DFT (r2SCAN) gives In₂SnO₅ [Cmcm] a ∂Eg/∂p of 38.8 meV/GPa, a computed derivative of the band gap with respect to ln V of -6.25 eV, a computed slope of the minimum direct gap vs. ln(V/V0) of -6.97 eV and a bulk modulus of elasticity of 161 GPa.

DFT (r2SCAN) gives MgRuPdSn [F-43m] a minimum Mg–Pd interatomic distance of 2.75 Å, a minimum Mg–Ru interatomic distance of 2.75 Å and a minimum Ru–Sn interatomic distance of 2.75 Å.

DFT (r2SCAN) predicts that CaCu₄Ge [F-43m] has a modulus of rigidity (G) of 40.2 GPa, a modulus of elasticity of 106 GPa, a ν of 0.33, a density of 6.93 g/cm3, a bulk modulus of elasticity of 102 GPa and a universal anisotropy factor AU of 0.28.

DFT (r2SCAN) predicts that Mg₄ScS₅ [I4/mmm] has an interband ε2 at 3 eV of 0.96 and an interband ε2 at 5 eV of 3.8.

DFT (r2SCAN) gives PbBiMnO₆ [P-31c] a lead electric field gradient (Vzz) of -4.20 ×10²¹ V/m², a lead electric field gradient (EFG) asymmetry parameter of 0.20, a bismuth electric field gradient (Vzz) of 17.6 ×10²¹ V/m², a bismuth electric field gradient (EFG) asymmetry parameter of 0.12, a magnitude of the Bi quadrupole coupling constant of 179 MHz and a highest nuclear quadrupole resonance frequency of bismuth of 29.9 MHz.

DFT (r2SCAN) predicts that K₄Ag₃O₆ [C2/m] has an energy above the convex hull of 7 meV per atom, an atomization energy per atom of 3.11 eV atom⁻¹ and a density of 3.96 g/cm3.

r²SCAN+rVV10 shifted to the HSE06 gap gives Fr₂Mn₃S₄ [Ibam] a long-wavelength refractive index of 2.14, a clamped-ion dielectric permittivity ε(∞) of 4.57, a refractive index at 589 nm of 2.22, a long-wavelength Δn of 0.093, a birefringence at 589 nm of 0.116 and an Abbe number of 17.

DFT (r2SCAN) gives LaScPd₂Zn₂ [P-3m1] a magnitude of the Sc quadrupole coupling constant of 11.8 MHz, a highest nuclear quadrupole resonance frequency of scandium of 2.53 MHz, a palladium electric field gradient (Vzz) of 8.52 ×10²¹ V/m², a palladium electric field gradient (EFG) asymmetry parameter of 0.00, a magnitude of the Pd quadrupole coupling constant of 136 MHz and a highest nuclear quadrupole resonance frequency of palladium of 40.8 MHz.

DFT (r2SCAN) predicts that TaMo₂ [I4/mmm] has an unscreened Drude plasma energy of 6.94 eV, a lowest unscreened intraband plasma energy over electric-field directions of 6.48 eV, an energy of the lowest plasmon mode of 10.83 eV, a −ε1/ε2 at 633 nm of 0.00, a solar absorptance of an opaque sample of 36 % and a luminous transmittance of a 10 nm thick film of 18 %.

DFT (r2SCAN) gives MgPd₃Au₂ [Cmmm] a ⟨q_Bader⟩(Mg) of 1.60 e, a ⟨q_Bader⟩(Pd) of -0.38 e and a ⟨q_Bader⟩(Au) of -0.23 e.

DFT (r2SCAN) gives C36 MgNi₂ a hyperbolic window width of 0.00 eV and a ⟨ε2^inter⟩ (800–2500 nm) of 51.

r²SCAN+rVV10 predicts that BaAg2GeTeSe3 [P1] has an elastic stiffness C44 of 16.1 GPa, an elastic stiffness C55 of 14.0 GPa, an elastic stiffness C66 of 16.7 GPa, an elastic stiffness C14 of -4.0 GPa, an elastic stiffness C15 of 7.2 GPa and an elastic stiffness C16 of -6.5 GPa.